Computed values

| crystal | symmetry | system | measured | theory | remark | result |
|---|---|---|---|---|---|---|
| cadmium chloride (CdCl$_{2}$) | #115 | - | CdCl2 (R-3m): formation enthalpy -391.5 kJ/mol (298 K) | r²SCAN+rVV10 | - | energy of formation -1.3 eV/atom |
| SnSi$_{3}$O$_{8}$ | #12 | under an applied pressure of 9 GPa | - | PBEsol | - | longest distance from Sn to its first shell of neighbours 2.010 Å; change in volume -3.165 % |
| BST50 (BaSrTi$_{2}$O$_{6}$) | #225 | ε = +1% along [110], all other strain components zero | Ba0.5Sr0.5TiO3 (alloy, Pm-3m): optical gap 3.05 eV (film, spin-coated at 5500 rpm on Si(100), annealed 850 C, reflectance Tauc plot) | r²SCAN | - | theoretical band gap 2.2 eV |
| PdCrO2 | C2/m | +1.5% biaxial strain in the (001) plane | - | PBE | - | lattice constant a 5.076 Å; lattice constant b 3.021 Å; lattice constant c 6.278 Å; density 6.804 g/cm³; mean distance to the nearest neighbour 1.998 Å; shortest distance from Pd to its first shell of neighbours 2.025 Å |
| zincblende gallium phosphide | - | (001) in-plane biaxial strain of -1% | - | GFN1-xTB (tight binding) | - | energy relative to the unstrained cell 1.524 meV/atom; mean in-plane stress, positive in tension -1.104 GPa |
| cadmium sulfide (CdS) | #186 | +1% equibiaxial strain in (10$\bar{1}$0), other strain components zero | unstrained CdS (wurtzite, P63mc): hole mass 0.8 m_e | GLLB-SC | - | hole mass (harmonic mean over directions) 0.408 m_e |
| InGaN$_{2}$ | #156 | under an applied pressure of 6 GPa | - | GFN1-xTB (tight binding) | without LO-TO splitting | top optical phonon 510 cm-1 |
| V$_{2}$AlO$_{4}$ | #141 | (001) in-plane biaxial strain of -1.5% | - | PBEsol | - | largest spin moment on one atom 1.909 μB |